| Compound | Theory | Remark | Change of vacuum level on adding the sheet [eV] |
|---|---|---|---|
| monolayer antimonene on TaC(100) | r2SCAN+rVV10 | - | 0.322 |
| 1T-TaS2 contact to single-layer MoS2 | r2SCAN+rVV10 | - | -0.065 |
| Ag(100) contact to single-layer HfS2 | r2SCAN+rVV10 | - | 0.794 |
| WSi2(110) contact to single-layer MoTe2 | r2SCAN+rVV10 | - | -0.224 |
| monolayer ZrS2 on Au(110) | r2SCAN+rVV10 | - | 0.232 |
| As(01-12) contact to single-layer ZrS2 | r2SCAN+rVV10 | - | 0.740 |
| Sb(01-12) contact to single-layer BiOI | r2SCAN+rVV10 | - | 0.227 |
| Ir(110) contact to single-layer PtS2 | r2SCAN+rVV10 | - | 0.439 |
| TaSe2 contact to single-layer BiOI | r2SCAN+rVV10 | - | -0.096 |
| Mg(10-10) contact to single-layer InSe | r2SCAN+rVV10 | - | 0.499 |
| monolayer PtSe2 on AuAl2(111) | r2SCAN+rVV10 | - | 0.514 |
| Al(110) contact to single-layer WS2 | r2SCAN+rVV10 | - | 0.163 |
| monolayer BiOCl on Ga(010) | r2SCAN+rVV10 | - | 0.095 |
| In(101) contact to single-layer MoSSe (S side down) | r2SCAN+rVV10 | - | -0.063 |
| Rh(110) contact to single-layer MoS2 | r2SCAN+rVV10 | - | 0.416 |
| Rh(110) contact to single-layer MoTe2 | r2SCAN+rVV10 | - | -0.257 |
| monolayer α-In2Se3 (octahedral In down) on Tl(0001) | r2SCAN+rVV10 | - | 0.271 |
| monolayer PbI2 on Ga(010) | r2SCAN+rVV10 | - | -0.247 |
| monolayer SnS on Rh(110) | r2SCAN+rVV10 | the sheet didn't stay whole | -0.500 |
| 1T-TaSe2 contact to single-layer HfSe2 | r2SCAN+rVV10 | - | 0.030 |
| Ir(110) contact to single-layer BiOI | r2SCAN+rVV10 | - | -0.787 |
| In(001) contact to single-layer α-In2Se3 (octahedral In down) | r2SCAN+rVV10 | - | -0.137 |
| Ag(100) contact to single-layer HfSe2 | r2SCAN+rVV10 | - | 0.590 |
| Cu(110) contact to single-layer PtTe2 | r2SCAN+rVV10 | - | 0.078 |